Within B3LYP-D4/C-PCM, the first transition state in the aqueous oxidation of the Si-Si bond of Si(GeH3)2(OH)-SiH3 (a cluster model of SiGe) by HO2⁻ (3 further explicit waters, etchant at 1 mol/L, multistep oxidation; at this point: Si-O forms) is found to have a length of the Si–Si bond to the leaving group of 2.344 Å, a modulus of the imaginary frequency ωi of 88 cm^-1, a forming Si–O bond distance of 2.357 Å and an angle between the forming bond and the leaving-group bond of 78 °.
Within r2SCAN, ruthenium in place of an tantalum atom in amorphous Ta50Si20N30 (mean across local environments, one per site) (remark: not checked against measurements; a learned potential made the glass) is found to have an energy of substitution with Ru and Ta chemical potentials taken from the bulk elements of 0.84 eV.
OH⁻ formation from gaseous WCl3(OH) by electron-induced ion-pair dissociation, leaving WCl3⁺ was studied in ωB97M-V//ωB97X-D3(BJ) (remark: not checked against measurements; a ground state's spin is unsure), where its 0 K thermochemical limit for the reaction equals 10.77 eV.
An Al atom (bonded to O and 2 C, and to 2 Ru of the surface) of intact adsorbed AlMe2(OiPr) on clean (110) surface of RuAl (coverage = 1.00/nm2) was studied in RPBE ΔSCF on r2SCAN+rVV10 geometries (remark: not checked against measurements; at best metastable, as a reacted form is lower), where its core-level Al 2p3/2 binding-energy shift (relative to Al bonded to O and 2 C in gaseous AlMe2(OiPr), after adding the adsorbate-free surface's work function) equals -2.02 eV.